r²SCAN run on Au1 Gd1 Sb1 (P6₃/mmc, #194) finished: V/N = 25.0 Å3/atom
r²SCAN run on Fe1 Mn1 Rb2 S4 (C2, #5) finished: volumetric mass density = 3.09 g/cm³, decomposition energy ΔEd (compound minus competing phases) = 20 meV/atom, cohesive energy Ec = 3.76 eV/atom, density of states at the Fermi energy = 0.23 per eV per atom
r²SCAN run on Mg1 Ni1 Si1 (Cmcm, #63) finished: modulus of elasticity in shear = 80 GPa, elastic modulus = 200 GPa
r²SCAN run on ordered In₀.₅Al₀.₅Se (I4̄m2, #119) finished: volumetric mass density = 4.80 g/cm³, decomposition energy ΔEd (compound minus competing phases) = 125 meV/atom, cohesive energy Ec = 3.48 eV/atom